Calculated properties

crystal  space group  system  method  remark  result
polar dissociation of an isolated RuF(CO)3 molecule to Ru(CO)3⁺ and F⁻ by electron impact  -  -  r²SCAN-D4//ωB97X-D3(BJ)  not checked against measurements  thermochemical threshold energy at 0 K 8.66 eV
β-gallia  -  C_O–C_O complex, charge -2, at a 3-fold site of O, Ci but nearly C2h symmetry  RPBE at r²SCAN's lattice  -  bond length C-C (at the defect) 1.568 Å
(CH3)2AlCl adsorbed on unterminated Ru(0001)  -  adsorbed without dissociation, 0.99/nm²  r²SCAN+rVV10  this method missed its lab check; at best metastable, as a reacted form is lower in r2SCAN+rVV10  adsorption energy (against half a free [AlMe2Cl]2 molecule) -1.55 eV
polar Pca2₁ Hf0.5Zr0.5O2 with cation-site fractions of 12.5% La and 12.5% Ta  -  stress-free, single Hf12Zr12La4Ta4O64 special quasirandom structure, collective polarization reversal through the Pbcm intermediate with oxygen crossing the cation planes  r²SCAN+rVV10  this method missed its lab check; the polar phase is strongly distorted; real films switch at far lower fields  intrinsic coercive field from the path's steepest slope (forward) 12.6 MV/cm; intrinsic coercive field from the path's steepest slope (backward) 13.9 MV/cm
Cu3Al  Pmmn, No. 59  random vacancies on the Cu sublattice, 6.2 defects per 100 lattice sites, i.e. 8% of the Cu sublattice, static lattice, directionally averaged  LDA + Kubo-Greenwood on PBEsol geometries  not checked against measurements; a cell changed shape, which a film might not allow  residual resistivity 15.0 μΩ cm; residual resistivity per defect concentration 2.4 μΩ cm per % of sites
gas-phase dissociative ionization e⁻ + ZrCp(NMe2)3 → Zr(NMe2)3 + Cp⁺ + 2 e⁻  -  -  PBE0-D3(BJ)//ωB97X-D3(BJ)  not checked against measurements  thermochemical threshold energy at 0 K 12.25 eV
SiBr3I* → SiBr2I* + Br* on the Si-terminated (10-11) surface of hexagonal MoSi2  -  -  harmonic transition-state theory on r²SCAN+rVV10//rev-vdW-DF2  the same calculation in rev-vdW-DF2 missed its lab check on barriers; the surface itself rearranges  log10 of the forward rate constant in s⁻¹ (200 °C) 6.5; log10 of the forward rate constant in s⁻¹ (300 °C) 7.6; log10 of the forward rate constant in s⁻¹ (400 °C) 8.4; log10 of the backward rate constant in s⁻¹ (300 °C, per site at unit coverages) -5.3; log10 of the reaction probability per collision from the gas (300 °C) -4.7
gas-phase dissociative electron attachment e⁻ + TeCl(OEt) → TeCl + OEt⁻  -  -  ωB97M-V//ωB97X-D3(BJ)  not checked against measurements  thermochemical threshold energy at 0 K 0.59 eV
Si–O bond cleavage in Si(OSiH3)(OH)F-OSiH3 (a cluster model of SiO2) by F⁻ in aqueous solution  -  3 additional explicit water molecules, 1 M etchant, associative mechanism  DLPNO-CCSD(T)/CBS//B3LYP-D4 plus ωB97M-V/SMD solvation  this method missed its lab check  Gibbs energy barrier at 25 °C (largest rise from the reactants or any minimum reached first) 75.4 kJ/mol; log10 of the Eyring rate per bond in s⁻¹ (25 °C, 1 mol/L of etchant) -0.4
a-SiCN:H with 39 at.% H (modeled as Si36N22C28H54)  -  reaction Si-C + H2 → Si-H + H-C of one molecule with one Si-C bond, one bond selected for low E_TS, r = 1.92 Å, θ(Si–C–X) = 93°/102°/146°, nearest neighbors of attacked Si: 2 N and 2 C, of leaving C: 1 H and 3 Si  rev-vdW-DF2 on r²SCAN+rVV10 geometries  barely checked against measurements; the glass is a bond-switching model; other bonds change too; probably about 0.2 eV too low, to judge by coupled cluster on molecules  transition-state energy (relative to the free gas and the empty glass) 1.82 eV; activation barrier (from the molecule's lowest state beside the bond) 1.95 eV
pristine platinum (111) surface  -  one impact of a neutral 4 eV Xe atom, 45° off-normal incidence, aimed along a line 1.34 Å from one top-layer Pt atom and 1.03 Å from another, substrate temperature 0 K  r²SCAN molecular dynamics  not checked against measurements; one trajectory, not a mean  number of the slab's bonds left broken 0.00
melt-quenched amorphous InGaZnO4 (quench rate 3 K/ps)  -  O atom (bonded to 1 In, 2 Ga and 1 Zn; 3.53 Å from the defect) at interstitial H (charge -1; as a hydroxyl; nearest metals Zn at 2.5 Å, Ga at 2.7 Å, Ga at 2.8 Å, Zn at 2.8 Å and In at 2.9 Å)  HSE06 on r²SCAN geometries  such values missed their lab check; a learned potential made the glass; metals trap two of the electrons, and in HSE06 such forms are almost never as stable as charge +1  quadrupole coupling C_Q of ¹⁷O 3.02 MHz
wurtzite GaN  P63mc  O on N's site next to interstitial F, charge +1, spin 1/2, about C1 symmetry, nucleus: Ga with 4 N at 1.94 Å, 1.94 Å from the atom with the most spin  HSE06 hybrid DFT  this charge is never the stable one; the isotropic part lacks core polarization  principal ⁶⁹Ga hyperfine value (smallest in size) -79.2 MHz; principal ⁶⁹Ga hyperfine value (middle in size) -81.1 MHz; principal ⁶⁹Ga hyperfine value (largest in size) -86.1 MHz
wurtzite cadmium(II) selenide  P63mc, No. 186  B_Cd center  HSE06 hybrid DFT  this method missed its lab check  highest stable charge 1 e; lowest stable charge 0.00 e
3C-carborundum  F-43m, No. 216  H_C center, charge state +1, H relaxed off-center, resembling an interstitial–vacancy pair  PBEsol (partly with r²SCAN force constants) + T-matrix  not checked against measurements; the defect's scattering is probably a little low; a weak resonance can come from the cell's size; from a small supercell, whose images affect the defect strongly  resonant phonon-scattering frequency 4.3 THz
gas-phase dissociative ionization e⁻ + TeH(vinyl) → Te(vinyl) + H⁺ + 2 e⁻  -  -  B2GP-PLYP-D3(BJ)//ωB97X-D3(BJ)  not checked against measurements  thermochemical threshold energy at 0 K 16.16 eV
Cl-loss channel forming SnCl⁻ in DEA to gaseous SnCl2  -  -  r²SCAN-D4//ωB97X-D3(BJ)  not checked against measurements  thermochemical threshold energy at 0 K 2.52 eV
c-elemental silicon  -  H_i–V_Si complex, lowest-energy configuration for each charge state  r2SCAN meta-GGA  the spin is unsure  lowest principal value of the elastic dipole (positive if it expands the crystal) (charge -1, Fermi level at the valence band top) -7.0 eV; middle principal value of the elastic dipole (positive if it expands the crystal) (charge -1, Fermi level at the valence band top) -7.0 eV; highest principal value of the elastic dipole (positive if it expands the crystal) (charge -1, Fermi level at the valence band top) 0.8 eV
amorphous indium-gallium oxide (1:5 In:Ga)  -  Ga atom (bonded to 4 O; to 5 O without the defect; 2.16 Å from the defect) at an O vacancy (charge +2; the missing O was bonded to 3 Ga; nearest metals Ga at 2.0 Å, Ga at 2.2 Å, Ga at 2.3 Å, Ga at 3.2 Å and Ga at 3.9 Å)  LAK on r²SCAN geometries  such values missed their lab check; a learned potential made the glass  quadrupole coupling C_Q of ⁷¹Ga -8.3 MHz
N on O's site in amorphous In-Ga oxide (In:Ga = 1:2)  -  at an O site originally bonded to Ga at 1.85 Å, In at 2.12 Å, In at 2.19 Å, Ga at 2.21 Å  HSE06 hybrid DFT  a learned potential made the glass; not checked against measurements, and a related check on crystals missed; one site in one model  reaction energy of filling the O vacancy (negative if favourable) (from ½N2, charge 0 when empty and -1 when filled, Fermi level at the conduction band minimum) -0.92 eV; reaction energy of filling the O vacancy (negative if favourable) (from ½N2, charge +2 when empty and -1 when filled, Fermi level at the conduction band minimum) -1.77 eV
fcc copper  -  V_Cu–Ag_Cu complex, at the lowest point of the migration energy curve  DFT (PBEsol)  this method missed its lab check  lowest principal value of the elastic dipole (positive if it expands the crystal) 0.3 eV; middle principal value of the elastic dipole (positive if it expands the crystal) 2.1 eV; highest principal value of the elastic dipole (positive if it expands the crystal) 2.7 eV
V_O + F near the interface of a-SiO2 on a-InGaZnO4 (model 2)  -  at a depth of 6.4 Å in amorphous InGaZnO4 from interface 2  HISS  one site in one model; includes a wider rearrangement of the stack; a lower structure may be missing; not checked against measurements  passivation reaction energy (negative if exothermic) exchanging atoms with F2 molecules (Fermi level at mid-gap of amorphous InGaZnO4) -2.52 eV; passivation reaction energy (negative if exothermic) from HF, releasing 1/2 H2 (Fermi level at mid-gap of amorphous InGaZnO4) 0.52 eV
amorphous SiO2 with 4.1×10¹⁴ OH/cm²  -  reaction O-H* + RuCpEt(CO)2 → O-RuEt(CO)2* + CpH (RuCpEt(CO)2 = dicarbonyl(cyclopentadienyl)(ethyl)ruthenium) at a full inhibitor layer of (dimethylamino)trimethylsilane (bound by SiMe3(NMe2) + H* → SiC3H9* + C2H7N; 2.8 per nm²), 1.45 nm² slab cell, gas phase at 10 Pa  transition-state theory on optB88-vdW//r²SCAN+rVV10  not checked against measurements; a higher saddle may lie on the way; an unconfirmed saddle; one patch of a glass that a learned potential made; the slab has a lower form; with estimated vibrations  Arrhenius activation energy of the reaction from the adsorbed state (250 °C) 3.10 eV; log10 of the rate constant of the reaction from the adsorbed state in s⁻¹ (250 °C) -17.9; log10 of the reverse rate constant in s⁻¹ (250 °C) 8.1; log10 of the reaction probability per collision (250 °C) -28.9
the aqueous cleavage of the Si-N bond of Si(OH)2-NH in the ring Si(OH)2NH(SiH2NH)2 (a cluster model of silicon nitride) by water (helped by H3PO4)  -  3 further explicit waters, etchant at 1 mol/L, associative path  r²SCAN-D4/SMD//B3LYP-D4  this method missed its lab check; in ωB97M-V/SMD it lies below a neighboring minimum, so is no barrier from that side  Gibbs energy of the second transition state relative to the separated reactants (H transfer, 25 °C) 6.5 kJ/mol
pristine molybdenum (110) substrate  -  Si atom (bonded to C and 3 Cl) of intact adsorbed Si(nPr)Cl3, adsorption density 0.89 nm⁻²  r²SCAN ΔSCF on r²SCAN+rVV10 geometries  its lab check passed, but had no case like this; at best metastable, as a reacted form is lower  core-level Si 2p3/2 binding energy (from the Fermi level, calibrated to one measured line) 102.92 eV
a Ga dangling bond (backed by three N) near the interface of SiO2 on the polar faces of Al0.25Ga0.75N  -  0.6 Å into the Al0.25Ga0.75N from interface 1, the metal face, (0001), of Al0.25Ga0.75N against SiO2  r2SCAN meta-GGA  one site in one model; one charge is only metastable; the same calculation in HSE06 failed its lab check on Si and SiC  transition level above valence band of Al0.25Ga0.75N (0/-1) 3.13 eV
fluorinated wurtzite ZnO(10-10), with 11.9 F per nm²  -  band of the antisymmetric Zn-F stretch of F bonded to three Zn (mixed with the skeletal bend at Zn bonded to four F and O; skeletal bend at Zn bonded to two F and two O; 12 modes per cell), slab model with a cell area of 1.3 nm²  rev-vdW-DF2  not checked against measurements; less sure, as it couples to atoms that were held  infrared intensity (per cell, field normal to the surface) 21 km/mol
amorphous Al2O3 with 7.2×10¹⁴ OH/cm²  -  isopropoxodimethylaluminium adsorbed on a full inhibitor layer of (dimethylamino)trimethylsilane (bound by SiMe3(NMe2) + H* → SiC3H9* + C2H7N; 2.7 per nm²), 1.11 nm² periodic slab model  transition-state theory on r²SCAN+rVV10  not checked against measurements; one patch of a glass that a learned potential made; the slab has a lower form; with estimated vibrations  Arrhenius activation energy of molecular desorption (250 °C) 1.25 eV; log10 of the prefactor of molecular desorption in s⁻¹ (250 °C) 23.1; log10 of the rate constant of molecular desorption in s⁻¹ (150 °C) 8.2; log10 of the rate constant of molecular desorption in s⁻¹ (250 °C) 11.0; log10 of the rate constant of molecular desorption in s⁻¹ (350 °C) 13.0
NO/monoclinic HfO2(-111) adsorption system, bare surface  -  adsorbed without dissociation, 0.76/nm²  HSE06-D3//r²SCAN+rVV10  not checked against measurements  adsorption energy (negative if bound) -0.45 eV
pre-reactive complex for the oxidative addition reaction Pt(CH3)2 + N2H4 → Pt(CH3)2(NH2)2 in the gas phase  -  2S+1 = 1  ωB97X-D3(BJ)  -  entropy at 298 K and 1 bar relative to the separated reactants -150.8 J/(mol K); total Hirshfeld charge on the first reactant's atoms -0.18 e
amorphous mixed oxide of indium, gallium and zinc in the atomic proportions 2:1:3  -  O atom (neighbours In at 2.13 Å (which has 5 O), In at 2.16 Å (6 O), In at 2.20 Å (4 O), In at 2.32 Å (5 O); 3.13 Å from the defect) at an O vacancy (charge +1; the missing O was bonded to 3 In and 1 Zn; nearest metals Zn at 1.9 Å, In at 2.1 Å, In at 2.6 Å, In at 2.6 Å and In at 3.2 Å)  r2SCAN meta-GGA  not checked against measurements; a learned potential made the glass; it may ionize in a larger cell; this form is never the stable one in HSE06  isotropic ¹⁷O hyperfine coupling -59.2 MHz; principal ¹⁷O hyperfine value (smallest in size) -49.6 MHz; principal ¹⁷O hyperfine value (middle in size) -49.7 MHz; principal ¹⁷O hyperfine value (largest in size) -78.3 MHz
amorphous carbon hydrogenated to 36 at.% H (model composition C96H54)  -  one Ar atom, closest guest–host pair Ar···H at 1.93 Å, in one cell's bottleneck centred 1.46 Å from the nearest atom of the glass without the guest  PBE0-D3(BJ) on r²SCAN+rVV10 geometries  not checked against measurements; the glass is a bond-switching model  barrier to permeation (highest point of the easiest path through the glass, relative to the free gas) 2.96 eV; barrier to diffusion (highest point of the easiest path through the glass, relative to the lowest site) 3.19 eV